TaSi2C3 in P63mc / PBEsol / frequency of the lowest Γ-point optical mode (negative values denote imaginary frequencies) 45.09 cm^-1 / ab-plane electron-phonon resistivity at room temperature 112.4 μΩ cm / phonon-limited resistivity along the c axis at room temperature 77.08 μΩ cm / EPC constant λ 0.640 / electron mean free path at room temperature 2.243 nm
ordered Sr0.5Ca0.5O in P4/mmm, #123, at a pressure of 4 GPa / PET-OMAD-S (machine-learned potential) / frequency of the lowest Γ-point optical mode (negative values denote imaginary frequencies) 147.4 cm^-1 / average lattice thermal conductivity at room temperature 7.994 W m⁻¹ K⁻¹ / κL (⊥ c, 300 K) 8.553 W m⁻¹ K⁻¹ / c-axis component of the lattice thermal conductivity tensor at room temperature 6.875 W m⁻¹ K⁻¹ / directionally averaged lattice thermal conductivity at room temperature without isotope scattering 8.047 W m⁻¹ K⁻¹